First-principles data

SrCa₂F₆ (I4/mmm) (at 600 K) was studied in r²SCAN, where its frequency below which phonons contribute 50% of κL equals 85 cm⁻¹ and its frequency below which phonons contribute 90% of κL equals 246 cm⁻¹.
Within r²SCAN+U, AlVSbO₆ (P4₂nm) (at 300 K) is found to have a frequency below which phonons contribute 50% of κL in 100 nm grains of 134 cm⁻¹ and a frequency below which phonons contribute 90% of κL in 100 nm grains of 346 cm⁻¹.